Calculated properties

- monoclinic Ag<sub>2</sub>TaNbO<sub>6</sub> [C2]: DFT-r2SCAN crystallographic density D<sub>x</sub> 6.113 g cm⁻³, mean NN distance 1.990 Å, lattice constant a 5.424 Å, b 9.319 Å, unit cell dimension c 6.460 Å, angle between the a and c axes of the conventional cell 103.1 degrees
- orthorhombic Ag<sub>4</sub>Ga<sub>7</sub>Al [Amm2]: DFT-PBEsol crystallographic density D<sub>x</sub> 6.938 g cm⁻³, mean NN distance 2.630 Å, lattice constant a 4.256 Å, b 8.469 Å, average of the 8 shortest interatomic distances from the Ag site 2.642 Å